{"compound": "gas-phase dissociative electron attachment e⁻ + EtCOOH → CH3CHC(O)OH⁻ + H", "system": "parent molecule: propionic acid", "method": "B2GP-PLYP-D3(BJ)//ωB97X-D3(BJ)", "remark": "not checked against measurements", "Eth (thermochemical, 0 K) [eV]": 2.41}
{"compound": "the gas-phase ion-pair formation e⁻ + Ga(iPr) → Ga⁺ + iPr⁻ + e⁻", "method": "ωB97M-V//ωB97X-D3(BJ)", "remark": "not checked against measurements", "Eth (thermochemical, 0 K) [eV]": 8.41}
{"compound": "gas-phase dissociative ionization e⁻ + InMe(iBu) → In(iBu)⁺ + CH3 + 2 e⁻", "method": "ωB97M-V//ωB97X-D3(BJ)", "remark": "not checked against measurements", "Eth (thermochemical, 0 K) [eV]": 8.01}
{"compound": "loss of H⁻ from Si2H6 on gas-phase electron attachment to leave neutral Si2H5", "method": "PBE0-D3(BJ)//ωB97X-D3(BJ)", "remark": "not checked against measurements", "Eth (thermochemical, 0 K) [eV]": 3.00}
{"compound": "gas-phase dissociative electron attachment e⁻ + SnF4(NMe3) → SnF3(NMe3)⁻ (as loosely held pieces) + F", "method": "ωB97M-V//ωB97X-D3(BJ)", "remark": "not checked against measurements", "Eth (thermochemical, 0 K) [eV]": 1.57}
{"compound": "Co(CO)2⁻ + F dissociation channel of electron attachment to an isolated CoF(CO)2 molecule", "method": "r2SCAN-D4//ωB97X-D3(BJ)", "remark": "not checked against measurements; a ground state's spin is unsure", "Eth (thermochemical, 0 K) [eV]": 3.67}
{"compound": "MoS2⁻ + O dissociation channel of electron attachment to an isolated MoOS2 molecule", "method": "B2GP-PLYP-D3(BJ)//ωB97X-D3(BJ)", "remark": "not checked against measurements", "Eth (thermochemical, 0 K) [eV]": 3.88}
{"compound": "gas-phase ion-pair formation e⁻ + ZrF4(NCMe) → ZrF4⁻ + MeCN⁺ + e⁻", "system": "NCMe: acetonitrile", "method": "B2GP-PLYP-D3(BJ)//ωB97X-D3(BJ)", "remark": "not checked against measurements", "Eth (thermochemical, 0 K) [eV]": 12.32}